MgCo2O4 (magnesium cobaltite) (P4_122) | DFT-HSE06 | calculated least direct gap 2.68 eV
Mn2NH (I-42d) | DFT-r2SCAN | volume 10.6 Å³/atom
Ag3Ge5P6 (I-43m), temperature: 300 | r2SCAN+rVV10 | share of the heat-carrying phonons' scattering that is by four-phonon collisions at 300 K by the Boltzmann equation in r2SCAN 23.9 %
ZnSi2Se (R3m), (01-15) surface plane | DFT-r2SCAN (remark: may be polar) | surface energy 0.98 J/m2
Sc3Sb2S (P-3m1) | r2SCAN+rVV10 | density 5.07 g/cm³ | energy above competing phases 59 meV/atom | cohesive energy 4.97 eV/atom | states at Fermi level 0.31 per eV per atom
InSnAsSe (R3m), temperature: 300, bands: hse06, carriers: electrons, doping: 19 | AMSET without the carriers' screening of phonons (r2SCAN's bands fitted to HSE06's, with spin-orbit coupling) | Seebeck coefficient with 10¹⁹ electrons per cm³ at 300 K by AMSET -274 μV/K | peak power factor with electrons at 300 K by AMSET 27.1 μW/(cm K²) | peak power factor with electrons at 300 K by AMSET along the best axis 32.4 μW/(cm K²) | ratio of the best axis's peak power factor with electrons at 300 K by AMSET to the worst axis's at that doping 1.3 | peak figure of merit with electrons at 300 K for an assumed lattice 0.54
CaCd3Ti2Sn2O12 (P1) | HSEsol | volume 11.2 Å³/atom
BaAgScTe3 (Cmcm), temperature: 600, bands: hse06, carriers: electrons, doping: 19 | perturbation theory (r2SCAN) | electronic permittivity, as AMSET was given it 9.1
Sn4SiTe5 (R3m) | r2SCAN+rVV10 | density 6.22 g/cm³ | energy above competing phases 85 meV/atom | cohesive energy 3.28 eV/atom
CrTi2V2O8 (P1) | Meep, on r2SCAN+U with the gap of HSE06 | wire-grid extinction ratio at 193 nm 36.1 dB
Ta5W4B2 (Pmmn) | DFT-r2SCAN | volume 14.7 Å³/atom
PaGeTe (P4/nmm) | r2SCAN+D4 | density 9.45 g/cm³ | energy above competing phases 71 meV/atom | states at Fermi level 0.45 per eV per atom
Bi2O3 (Pbcn) | DFT-HSE06 | calculated least direct gap 3.10 eV | calculated band gap with spin-orbit coupling 2.90 eV | density 8.36 g/cm³ | energy above competing phases 10 meV/atom; vs experiment: Bi2O3 (bismite, P21/c): density = 9 g/cm³; Bi2O3 (phase not stated): band gap = 2.8 eV (n-type electrode); Bi2O3 (β, tetragonal, P-421c): band gap = 2.58 eV
ZrSn2Se4 (Pbam) | DFT-r2SCAN | net magnetic moment 0.00 μB/atom
MgZn2O3 (Imm2) | PBEsol, with HSE06's band energies | size of the Seebeck coefficient with 10¹⁸ electrons per cm³, by that model 290 μV/K | electrons' density-of-states mass on HSE06's bands 0.30 mₑ
Cu6ZnGe2 (P-62m), (30-32) surface plane | DFT-r2SCAN | work function 4.50 eV
Mg2TeSe (P6_3/mmc), (10-13) surface plane | r2SCAN+rVV10 | surface energy 0.62 J/m2
KBaSb (P6_3/mmc) | r2SCAN+rVV10 | volume 38.2 Å³/atom
Li3BO (R-3m), spin-orbit: if heavy | DFT-r2SCAN | logarithmic mean energy of the phonons that couple in r2SCAN, with any correction for spin-orbit coupling 65.0 meV | London penetration depth without defects in r2SCAN, with any correction for spin-orbit coupling 103 nm | coherence length without defects in r2SCAN, with any correction for spin-orbit coupling 131 nm | spread of the superconducting gap over the Fermi surface in r2SCAN, with any correction for spin-orbit coupling 172 % | product of λ and the phonons' mean square energy in r2SCAN, with any correction for spin-orbit coupling 2303 meV²
LiNb3 (Pm-3n) | DFT-r2SCAN | density 6.94 g/cm³ | cohesive energy 4.83 eV/atom | states at Fermi level 1.209 per eV per atom
Mg6SeS5 (C2/m) | DFT-HSE06 | lattice thermal conductivity along a at 300 K by the Boltzmann equation in HSE06 6.02 W/(m K) | lattice thermal conductivity along b at 300 K by the Boltzmann equation in HSE06 5.66 W/(m K) | lattice thermal conductivity along c at 300 K by the Boltzmann equation in HSE06 6.07 W/(m K) | free path beyond which half of the heat is carried at 300 K by the Boltzmann equation in HSE06 38.2 nm | mean lattice thermal conductivity with one isotope of each element at 300 K by the Boltzmann equation in HSE06 5.91 W/(m K) | share of the heat-carrying phonons' scattering that is by four-phonon collisions at 300 K by the Boltzmann equation in HSE06 10.4 %
CdTe (cadmium(II) telluride) (P6_422) | DFT-HSE06 | calculated band gap 0.92 eV; vs experiment: CdTe (β, F-43m): band gap = 1.44 eV (300 K)
SnGeSi4 (P2/m) | DFT-r2SCAN | calculated band gap 0.25 eV
ZrN (zirconium(III) nitride) (P6_3/mmc) | DFT-PBEsol | calculated band gap 0.00 eV; vs experiment: ZrN (NaCl type, Fm-3m): band gap = 0 eV (a metal, no gap)
Ac4IrCSeI (P3m1), wavelength: 633, thickness: 10 | DFT-r2SCAN | least plasma energy over polarisations 0.18 eV | ratio of the second-greatest to the greatest of the three principal plasma energies 1 | reflectance at 633 nm 30 % | plasmonic quality −ε1/ε2 at 633 nm 0.00 | lightness L* 63 | redness a* 2
SrFeO4 (I41/a) | r2SCAN+U | net magnetic moment 0.00 μB/atom
Nb5C4N (R3m) | anisotropic Eliashberg theory in r2SCAN | superconducting temperature by anisotropic Eliashberg theory in r2SCAN 17.5 K
Ag3CuO6 (P1) | r2SCAN+U | shear modulus 42 GPa | Young's modulus 110 GPa
Ge2Sb2Te3 (R-3m), start: r²SCAN | G0W0 from r2SCAN | lifetime of electrons at 2 eV by G0W0 18.1 fs | inelastic mean free path of electrons at 2 eV by G0W0 11.9 nm | lifetime of holes at 2 eV by G0W0 4.8 fs | inelastic mean free path of holes at 2 eV by G0W0 3.8 nm | inelastic mean free path of electrons at 5 eV by G0W0 1.8 nm
AgAuAs2Te2 (P2_1) | Boltzmann equation in r2SCAN+rVV10 | share of the lattice thermal conductivity that is tunnelling between modes at 300 K by the Boltzmann equation in r2SCAN 6.60 % | mean width of the phonons, as a share of their frequency, at 300 K by the Boltzmann equation in r2SCAN 2.61 %
WO3 (tungstia) (P6), (10-10) surface plane | DFT-r2SCAN | surface energy 1.07 J/m2
VO(AsO4) (vanadyl arsenate) (C2) | r2SCAN+U | shear modulus 40 GPa | Young's modulus 90 GPa